Simulation summary

* C20H10N2 (P-1, no. 2): DD-RSH-CAM calculated energy gap 2.23 eV
* Ti3Sn (P63/mmc, no. 194), lattice parameters set to Hf3Sn values: hybrid DFT (HSE06) calculated energy gap 0.00 eV
* Li2CdSiS2Se2 (Cc, no. 9), biaxially strained by -0.75% in the (001) plane: hybrid DFT (HSE06) calculated energy gap 3.11 eV
* WCo4Rh4 (Cm, no. 8), (100) in-plane biaxial strain of +2%, no out-of-plane cell relaxation: HSE12 calculated energy gap 0.00 eV
* C11H17NSe3 (P1, no. 1): evGW@r²SCAN calculated energy gap 5.80 eV
* Ca2TeF2 (P-3m1), -0.5% biaxial strain in the (11-20) plane: hybrid DFT (HSE06) calculated energy gap 2.43 eV
* Cu3Al (P63/mmc, no. 194): hybrid DFT (HSE06) calculated energy gap 0.00 eV
* InAl3Sb3As (P3m1, no. 156), biaxially strained by +1% in the (11-20) plane: MS-B86bl calculated energy gap 0.00 eV
* HfSiO4 (F-43m, no. 216), uniaxially strained by +1.2% along [110]: AM05 calculated energy gap 5.38 eV; vs measured: unstrained HfSiO4 (amorphous): band gap = 6.0 eV
* Sn3Cd3Se2Te4 (Cm, no. 8), lattice parameters set to Sn3Ge3Se2Te4 values: DFT (LDA) calculated energy gap 0.00 eV
* AgAlS2O8 (C2/m, no. 12): hybrid DFT (HSE06) calculated energy gap 5.59 eV
* Pt3CoCu6Al2 (Cm, no. 8): r²SCAN+rVV10 calculated energy gap 0.00 eV